* Zr₆Al₂PN (C2/m, no. 12): r2SCAN mean distance from the Zr site to its first shell of neighbours 2.375 Å
* Zr₃PtS₄Te₄ (P2/m, no. 10): r²SCAN+rVV10 (remark: doubtful: the result may have an error that comes from the set-up or the analysis) mean distance from the Zr site to its first shell of neighbours 2.707 Å